First-principles data

ordered Mg1.5Zn0.5Rh [Cmmm] was studied in DFT-r2SCAN, where its Mg–Rh nearest-neighbor distance equals 2.63 Å and its Mg–Zn nearest-neighbor distance equals 2.71 Å.
Be2MnCl6 [C2/c] was studied in r²SCAN+U, where its formation enthalpy equals -1.60 eV atom⁻¹.